Zn₂PBr (space group P3m1), isolated sheet, thickness of 2 layers by PBE+D3(BJ) => cleavage energy 0.33 J/m²